Computed values

BaSbF5 in Pbcm by r²SCAN -> effective mass of holes in the c direction 2.3 m₀, m*_h,a 3.5 m₀, hole mass along the b-axis 3.5 m₀
MnCr3O8 in Cmc2_1, #36 by r²SCAN+U -> hole mass along the b-axis 2.1 m₀, m*_h,a 4.2 m₀, effective mass of holes in the c direction 13 m₀
Na9LuSi4S12 in C2 by r²SCAN -> hole eff. mass (19° from [101]) 2.3 m₀, hole mass along the b-axis 5.1 m₀, hole eff. mass (23° from [10−1]) 9.5 m₀
RbNaPoCl6 in P312, #149 by r²SCAN+rVV10 -> m_h* (ab plane) 36 m₀, effective mass of holes in the c direction 16 m₀
(NH4)2CrCl5·H2O in Pnma by r²SCAN+U+rVV10 -> effective mass of holes in the c direction 2.9 m₀, m*_h,a 3.1 m₀
ordered CsSr0.5Ca0.5Sb in P-4m2, #115 by r²SCAN+rVV10 -> m_h* (ab plane) 7.1 m₀, effective mass of holes in the c direction 1.9 m₀
Cs3TaS4 in Pnma, #62 by r²SCAN+rVV10 -> m*_h,a 7.5 m₀, hole mass along the b-axis 7.8 m₀, effective mass of holes in the c direction 46 m₀
Ba2CaCuNi2F14 in Cc by r²SCAN+U -> hole mass along the b-axis 10 m₀, m*_h,a 18 m₀
Ca2AcPaP4 in P2/m by r²SCAN+rVV10 -> hole eff. mass (13° from [101]) 0.26 m₀, hole mass along the b-axis 1.0 m₀, hole eff. mass (15° from [10−1]) 1.3 m₀
RbZnTiCl6 in C2, #5 by r²SCAN+U+rVV10 -> hole mass along the b-axis 44 m₀
BaGa4Sb2O12 in I4/m, #87 by r²SCAN -> m_h* (ab plane) 2.8 m₀, effective mass of holes in the c direction 3.2 m₀
SnP2N4 in Cmm2, #35 by r²SCAN -> effective mass of holes in the c direction 1.7 m₀, hole mass along the b-axis 2.5 m₀, m*_h,a 4.3 m₀